Calculated properties

- rhombohedral LaThB<sub>4</sub>C<sub>2</sub>(10-14) slab (No. 166): GGA-PBEsol surface energy 1.62 J m⁻²
- hexagonal vanadium gallium carbide V<sub>3</sub>Ga<sub>2</sub>C<sub>2</sub>(0001) slab (No. 194): r²SCAN surface energy 1.62 J m⁻²
- Rh5Cu (P4/mmm), (001) surface: r²SCAN surface energy 2.10 J m⁻²
- luzonite-type In<sub>0.25</sub>Ga<sub>0.75</sub>As(210) slab: r2SCAN+rVV10 surface energy 0.97 J m⁻²
- monoclinic Tl<sub>6</sub>Cd<sub>2</sub>Br<sub>3</sub>Cl<sub>7</sub>(10-2) slab (No. 6): r2SCAN+rVV10 surface energy 0.24 J m⁻²
- hexagonal Zr<sub>3</sub>Al intermetallic (No. 194), (10-10) surface plane: r²SCAN surface energy 1.86 J m⁻²
- BaSb2Te4 (P63mc), (0001) surface: r2SCAN+rVV10 surface energy 0.15 J m⁻²
- monoclinic Ag<sub>11</sub>MnGeAs<sub>3</sub>Se<sub>16</sub>(001) slab (No. 8): r2SCAN+rVV10 surface energy 0.27 J m⁻²
- tetragonal Pd<sub>3</sub>Pb<sub>3</sub>Bi<sub>4</sub> intermetallic (No. 87), (103) surface plane: r2SCAN+rVV10 surface energy 0.68 J m⁻²
- triclinic UO<sub>2</sub>(SO<sub>4</sub>) (No. 2), (100) surface plane: r2SCAN+rVV10 surface energy 0.12 J m⁻²
- tetragonal Ba<sub>3</sub>SrCa<sub>2</sub>Mo<sub>2</sub>O<sub>12</sub>(101) slab (No. 115): r²SCAN (remark: perhaps lowered by a distortion) surface energy 1.08 J m⁻²
- monoclinic strontium beryllium fluoride SrBeF<sub>4</sub>(010) slab (No. 14): r²SCAN surface energy 0.41 J m⁻²
- triclinic PbLa<sub>7</sub>GaAl<sub>7</sub>O<sub>24</sub>(121) slab (No. 1): r²SCAN (remark: may be polar) surface energy 1.45 J m⁻²
- Zr3WOs3 (R-3), (41-50) surface: r²SCAN surface energy 2.61 J m⁻²
- orthorhombic tantalum carbide Ta<sub>2</sub>C(001) slab (No. 64): r²SCAN surface energy 2.89 J m⁻²
- Zn2PdO3 (P42/mmc), (100) surface: r²SCAN (remark: may be polar) surface energy 1.37 J m⁻²
- Ca5Ga6V4O24 (I4122), (001) surface: r²SCAN (remark: may be polar) surface energy 1.15 J m⁻²
- hexagonal tungsten selenide WSe(11-20) slab (No. 176): r²SCAN surface energy 0.05 J m⁻²
- monoclinic lithium manganese iron oxide LiMn<sub>2</sub>FeO<sub>6</sub>(001) slab (No. 12), another cut: r2SCAN+U (remark: may be polar) surface energy 0.72 J m⁻²
- trigonal Ga<sub>2</sub>ZrSe<sub>2</sub>S<sub>2</sub>(10-13) slab (No. 156): r²SCAN surface energy 0.56 J m⁻²
- orthorhombic calcium palladium tin oxide Ca<sub>24</sub>PdSn<sub>3</sub>O<sub>32</sub>(122) slab (No. 38): r²SCAN (remark: may be polar) surface energy 1.21 J m⁻²
- hexagonal Ca<sub>3</sub>TeSe<sub>2</sub>(10-12) slab (No. 194): r2SCAN+rVV10 surface energy 0.83 J m⁻²
- cubic ThPd<sub>6</sub>Sn intermetallic (No. 225), (311) surface plane: r²SCAN surface energy 1.47 J m⁻²
- monoclinic lanthanum tantalum oxide LaTa<sub>2</sub>O<sub>6</sub>(10-1) slab (No. 12): r2SCAN+rVV10 surface energy 1.13 J m⁻²